Nb4CuSi (P4/mcc, No. 124) by r2SCAN => volume per atom 16.2 Å³ per atom